Calculated properties

monoclinic CrWMoO$_9$ in P2/m, no. 10
functional: GGA-PBE
remark: doubtful: the cell and its end members may not have kept one structure
energy of mixing from W2MoO9 and Cr2MoO9 in the Cmmm structure: 16.79 meV/atom